[r²SCAN] RuIr7 (space group Fm-3m, cubic), neutral ruthenium-site vacancy (V_Ru), periodic cell with 32 atoms: mean radial shift ⟨Δr⟩ of the defect's first neighbours (negative if inward) = -0.005 Å, max. displacement of host atoms = 0.005 Å